Simulation summary

AlGaPAs (Pmc2_1), (010) slab, 6.8 Å thick by DFT (PBEsol) => electron affinity χ 4.04 eV
Ge2Si9C (P3m1), neutral Si-on-Ge antisite (site 2 of 2), 48-atom cell, from the pure elements by PET-OMat-S (machine-learned potential) => formation energy -0.14 eV